DFT results

Formula, Symmetry, System, Method, Remark, Result
CrSnO4, I-4m2, "(100) surface, 5.7 Å film", r2SCAN meta-GGA, -, average nearest-neighbour interatomic distance 1.878 angstrom; geometric slab thickness excluding atomic radii 4.997 angstrom; shortest interatomic distance d_min 1.760 angstrom
PtCoFe6, "I4/mmm, no. 139", "point defect Cu_{Pt}, 1 in 4", DFT (PBEsol), -, cell length a 5.722 angstrom; c 5.704 angstrom; average distance from the dopant site to its 8 nearest neighbors 2.422 angstrom; change in average atomic volume -1.635 %
AgCa2TeO6, "P1, no. 1", "point defect Ag_{i}×, 30-atom cell, from the pure elements", HSE06 hybrid DFT, doubtful: it includes the strain energy of another functional's geometry, defect formation enthalpy ΔHf 0.4 eV
Sn2Au2CaSr(11-20) slab, "P-3m1, no. 164", 4.8 Å film, HSE06 hybrid DFT, -, density of states N(E) averaged over approximately EF ± 0.2 eV 0.284 states/eV per atom
FeRhCo2N, P2/m, "C substituting for N, 1 in 6", DFT (PBEsol), -, density of states N(E) averaged over approximately EF ± 0.4 eV 1.050 states/eV per atom; spin polarisation of the electronic states near the Fermi level -29.34 %; M_tot per cell 38.68 μB; maximum local spin moment 2.468 μB
TaRuPt2, P4/mmm, "W substituting for Ta, 1 in 8", DFT (PBEsol), -, density of states N(E) averaged over approximately EF ± 0.4 eV 0.528 states/eV per atom
In2AuTi, "P4/mmm, no. 123", -, PBEsol+DMFT, -, largest screened d-shell local moment in the paramagnetic phase 0.267 μB; highest instantaneous on-site magnetic moment of the d electrons 1.712 μB; m*/m_band 1.235
ordered Sn0.25Si0.75, "Pm, no. 6", "point defect Pb_{Sn} (site 3 of 3), 1 in 6", r2SCAN meta-GGA, -, density of states N(E) averaged over approximately EF ± 0.4 eV 0.130 states/eV per atom